Formula	Symmetry	Method	Result	measured
LiF	P63/mmc	r²SCAN	mass density 2.70 g cm⁻³; energy above the convex hull of competing phases 45 meV atom⁻¹; atomisation energy per atom 4.35 eV per atom	LiF (Fm-3m): density = 2.638 g/cm³ (single crystal, 298 K), cohesive energy = 854.33 kJ/mol (298 K)
WCoSi	F-43m	r2SCAN+rVV10	center of gravity of the occupied Co d-projected DOS -3.64 eV	-
InKMgSb2	Pmc2_1, no. 26	r2SCAN+rVV10	net magnetization 0.00 Bohr magnetons per atom	-
ZnTe	P-43m	GGA-PBE	heat of formation -0.37 eV per atom	ZnTe (F-43m): formation enthalpy = -119.3 kJ/mol (298 K)
α-Ca(BH4)2	Fddd	HSE	computed energy band gap 6.36 eV	-
F6Pb2Zn	Cmce, no. 64	r²SCAN	heat of formation -2.58 eV per atom	-
Rb2ScCl5	P4/mmm	r2SCAN+rVV10	V/N 31.4 Å3/atom	-
O6Si2Ti	C2, no. 5	HSE	net magnetization 0.00 Bohr magnetons per atom	-
AsKMg	P4/nmm, no. 129	r²SCAN	V/N 26.8 Å3/atom	-
Al5Cs2F17	Cmmm, no. 65	r2SCAN+rVV10	mass density 3.72 g cm⁻³; atomisation energy per atom 5.26 eV per atom	-
Be5Ge3Si2N10	Pm	GGA-PBE	V/N 9.0 Å3/atom	-
HgCmF5	P63/mmc	r²SCAN	heat of formation -3.10 eV per atom	-